Simulation summary

Ge replacing O (site 3 of 8) in Nb$_8$Cu$_2$O$_{21}$ [C2/m] (site fraction 1/21) was studied in r2SCAN+D3(BJ), where its substitution energy equals 8.29 eV.